DFT results

formula & symmetry & system & functional & result \\
\hline
hexagonal Rb$_{2}$S$_{2}$ & No. 189 & (10$\bar{1}$1) face & r²SCAN+rVV10 & γ$_{surf}$ 0.3 J/m2 \\
Pb3TiO5 & P21 & - & self-consistent phonons (a learned potential corrected by r²SCAN, on DFT's structure as the potential relaxed it when warm) & lowest temperature of dynamical stability from SCPH with an r2SCAN-corrected MLIP 0.0 K; anharmonicity measure σ^A at 300 K without zero-point motion (SCPH, r2SCAN-corrected potential) 0.28; SCPH static frequency of the lowest cell-doubling phonon at 300 K with an r2SCAN-corrected MLIP 19 1/cm; static ω(Γ) of the lowest optical branch at T = 300 K (SCPH, ML potential corrected to r2SCAN) 26 1/cm; static ω of the lowest optical phonon at Γ (if polar, T = 300 K, SCPH, r²SCAN-corrected ML potential) 26 1/cm; lowest static phonon frequency in the supercell at 300 K (SCPH, r2SCAN-corrected potential) 19 1/cm \\
Ta2NbMoTe8 & Imm2 & - & DFT (r2SCAN) & E$_{p}$,mid/E$_{p}$,max of the three principal plasma energies 0.74; solar absorptivity of a planar surface 62 %; localized surface plasmon resonance quality factor −ε$_{1}$/ε$_{2}$ at 1550 nm 0.00; optical reflectivity at a wavelength of 1550 nm 32 %; reflectance contrast between polarisations at 1550 nm 30 points \\
orthorhombic Al$_{2}$CuIr & No. 67 & - & DFT (r2SCAN) & compression modulus 192 GPa \\
orthorhombic Ga$_{5}$Pt$_{3}$Y$_{2}$ & No. 36 & - & linear response in r²SCAN & electron-phonon mass enhancement parameter λ at the r2SCAN level 0.56 \\
rhombohedral HfN$_{5}$Sc$_{4}$ & No. 166 & - & DFT (r2SCAN) & mass density 6.23 g/cm3; decomposition energy ΔE$_{d}$ (compound minus competing phases) 22 meV atom⁻¹; cohesive energy (E$_{coh}$) 6.81 eV atom⁻¹; total density of states (TDOS) at E$_{F}$ 0.13 per eV per atom \\
Gd2ZrO5 & Cmcm & - & derived from Berry phases for the Born charges (r²SCAN) & largest principal Born effective charge of Zr 6.04 e \\
hexagonal BGa$_{3}$Ta$_{5}$ & No. 193 & - & DFT (r2SCAN) & compression modulus 207 GPa \\